DFT results

o-hafnium oxide in No. 29, carbon–nitrogen complex (C_O–N_O), charge 0, spin 1/2, on the O site with 4 Hf at a mean 2.18 Å and the O site with 4 Hf at a mean 2.18 Å, about C1 symmetry, nucleus: Hf with 6 O at 2.02 to 2.22 Å and 1 N at 2.41 Å, 3.62 Å from the atom with the most spin; DD-PBE0 on HSE06 geometries (remark: the electron may be partly the host's own; the isotropic part lacks core polarization); isotropic component of the ¹⁷⁷Hf hyperfine tensor 34.6 MHz; ¹⁷⁷Hf anisotropic hyperfine parameter b (A∥ = a + 2b) 2.08 MHz